First-principles data

Crystal & Symmetry & Theory & Energy of formation [eV per atom] \\
\hline
Au$_{2}$Ag$_{3}$Zn$_{3}$ & P4mm & PBEsol & -0.12 \\